Ce$_3$Ga$_3$Ge$_2$O$_{10}$S$_3$ in P$\bar{6}$2c, #190
functional: revPBE
net spin moment: 0.14 Bohr magnetons per atom

L21 Pd$_2$HfIn
functional: HSE06
net spin moment: 0.00 Bohr magnetons per atom

Gd$_2$CuO$_4$ in I4/mmm, #139
functional: HSEsol
remark: in its own antiferromagnetic order
net spin moment: 0.00 Bohr magnetons per atom

La$_5$Si$_3$ in I4/mcm, #140
functional: HSE06
net spin moment: 0.02 Bohr magnetons per atom